Calculated properties

At the r2SCAN+rVV10 level, GeClF2 (space group I4/mcm) shows an ωp,a of 2.73 eV, a b-axis plasma energy ħω_p of 2.73 eV, a Drude plasma frequency for E ∥ c of 6.15 eV and a ħω_p (largest principal component) of 6.15 eV.

According to r2SCAN+rVV10, the K-Au-Ga compound K2AuGa (space group R3m) has an ωp,a of 5.46 eV, a b-axis plasma energy ħω_p of 5.46 eV, a Drude plasma frequency for E ∥ c of 3.10 eV and a ħω_p (largest principal component) of 5.46 eV.

At the r²SCAN level, CsSrLaNi6P6 (space group P4/nmm) shows an ωp,a of 4.94 eV, a b-axis plasma energy ħω_p of 4.94 eV, a Drude plasma frequency for E ∥ c of 0.26 eV and a ratio of the second-smallest to the smallest plasma frequency of 16.5.

According to r2SCAN+rVV10, CuAu-type NaBi has an ωp,a of 9.17 eV, a b-axis plasma energy ħω_p of 9.17 eV, a Drude plasma frequency for E ∥ c of 3.52 eV and a ħω_p (largest principal component) of 9.17 eV.

At the r2SCAN+rVV10 level, SnSb5Te4 (space group I4/mmm) shows an ωp,a of 7.39 eV, a b-axis plasma energy ħω_p of 7.39 eV, a Drude plasma frequency for E ∥ c of 6.25 eV and a ħω_p (largest principal component) of 7.39 eV.

According to r2SCAN+rVV10, tin bismuth antimonide (SnBi3Sb6) (space group P1) has an ωp,a of 3.19 eV, a b-axis plasma energy ħω_p of 4.18 eV, a Drude plasma frequency for E ∥ c of 3.69 eV and a ħω_p (largest principal component) of 4.32 eV.

At the r2SCAN+rVV10 level, In5SbTe4 (space group I4/mmm) shows an ωp,a of 6.46 eV, a b-axis plasma energy ħω_p of 6.46 eV, a Drude plasma frequency for E ∥ c of 4.12 eV and a ħω_p (largest principal component) of 6.46 eV.

At the r2SCAN+rVV10 level, silver telluride (AgTe) (space group Fm-3m) shows an ωp,a of 7.26 eV, a b-axis plasma energy ħω_p of 7.26 eV, a Drude plasma frequency for E ∥ c of 7.26 eV and a ħω_p (largest principal component) of 7.26 eV.

At the r2SCAN+rVV10 level, rocksalt YTe shows an ωp,a of 5.93 eV, a b-axis plasma energy ħω_p of 5.93 eV, a Drude plasma frequency for E ∥ c of 5.93 eV and a ħω_p (largest principal component) of 5.93 eV.

According to r2SCAN+rVV10, Ca2AlGeO6 (space group Fm-3m) has an ωp,a of 2.59 eV, a b-axis plasma energy ħω_p of 2.59 eV, a Drude plasma frequency for E ∥ c of 2.59 eV and a ħω_p (largest principal component) of 2.59 eV.

At the r2SCAN+rVV10 level, sodium calcium indium nitride (NaCaIn4N4) (space group P2/m) shows an ωp,a of 0.73 eV, a b-axis plasma energy ħω_p of 1.18 eV, a Drude plasma frequency for E ∥ c of 0.64 eV and a ħω_p (largest principal component) of 1.18 eV.

According to r2SCAN+rVV10, Sr2HfNbO6 (space group P21/c) has an ωp,a of 1.25 eV, a b-axis plasma energy ħω_p of 1.62 eV, a Drude plasma frequency for E ∥ c of 1.42 eV and a ħω_p (largest principal component) of 1.62 eV.

According to r2SCAN+rVV10, Tl2PbBi2 (space group I4mm) has an ωp,a of 7.15 eV, a b-axis plasma energy ħω_p of 7.15 eV, a Drude plasma frequency for E ∥ c of 5.26 eV and a ħω_p (largest principal component) of 7.15 eV.

At the r2SCAN+rVV10 level, Ge2OF5 (space group C2) shows an ωp,a of 3.64 eV, a b-axis plasma energy ħω_p of 3.16 eV, a Drude plasma frequency for E ∥ c of 3.45 eV and a ħω_p (largest principal component) of 4.16 eV.

According to r2SCAN+rVV10, Ba4Bi2Cd2O10(O2) (space group Amm2) has an ωp,a of 0.81 eV, a b-axis plasma energy ħω_p of 0.94 eV, a Drude plasma frequency for E ∥ c of 0.97 eV and a ħω_p (largest principal component) of 0.97 eV.

At the r2SCAN+rVV10 level, bismuth sulfide (Bi4S5) (space group I4/m) shows an ωp,a of 3.82 eV, a b-axis plasma energy ħω_p of 3.82 eV, a Drude plasma frequency for E ∥ c of 6.07 eV and a ħω_p (largest principal component) of 6.07 eV.

According to r2SCAN+rVV10, PbSiAsO6 (space group P312) has an ωp,a of 2.58 eV, a b-axis plasma energy ħω_p of 2.58 eV, a Drude plasma frequency for E ∥ c of 3.70 eV and a ħω_p (largest principal component) of 3.70 eV.

According to r2SCAN+rVV10, GeBrCl2 (space group C2/c) has an ωp,a of 1.89 eV, a b-axis plasma energy ħω_p of 2.18 eV, a Drude plasma frequency for E ∥ c of 2.43 eV and a ħω_p (largest principal component) of 2.44 eV.

At the r2SCAN+rVV10 level, TlBiSe2 (space group P4/mmm) shows an ωp,a of 3.57 eV, a b-axis plasma energy ħω_p of 3.57 eV, a Drude plasma frequency for E ∥ c of 4.00 eV and a ħω_p (largest principal component) of 4.00 eV.

At the r2SCAN+rVV10 level, In3BrCl3 (space group R3c) shows an ωp,a of 1.20 eV, a b-axis plasma energy ħω_p of 1.20 eV, a Drude plasma frequency for E ∥ c of 1.82 eV and a ħω_p (largest principal component) of 1.82 eV.

According to r2SCAN+rVV10, the Tl-Bi compound TlBi3 (space group Im-3m) has an ωp,a of 9.12 eV, a b-axis plasma energy ħω_p of 9.12 eV, a Drude plasma frequency for E ∥ c of 9.12 eV and a ħω_p (largest principal component) of 9.12 eV.

According to r2SCAN+rVV10, Lu2PSe (space group I41/amd) has an ωp,a of 5.19 eV, a b-axis plasma energy ħω_p of 5.19 eV, a Drude plasma frequency for E ∥ c of 4.03 eV and a ħω_p (largest principal component) of 5.19 eV.

At the r2SCAN+rVV10 level, barium magnesium tantalum oxide (Ba2MgTaO6) (space group Fm-3m) shows an ωp,a of 1.84 eV, a b-axis plasma energy ħω_p of 1.84 eV, a Drude plasma frequency for E ∥ c of 1.84 eV and a ħω_p (largest principal component) of 1.84 eV.

At the r2SCAN+rVV10 level, tin sulfide (Sn4S5) (space group I4/m) shows an ωp,a of 3.16 eV, a b-axis plasma energy ħω_p of 3.16 eV, a Drude plasma frequency for E ∥ c of 3.97 eV and a ħω_p (largest principal component) of 3.97 eV.